DFT-r2SCAN gives Fe₂TaGe (space group Fm-3m, #225) a volume of 13 Å³/atom. DFT-r2SCAN predicts that AgAs2O6 (space group C2/m) has a volume of 11 Å³/atom. r2SCAN+rVV10 gives HfTaSe₄ (space group P2₁/m, #11) a volume of 23 Å³/atom. DFT-r2SCAN predicts that ThZr₅C₄N₂ (space group P2₁/m, #11) has a volume of 14 Å³/atom.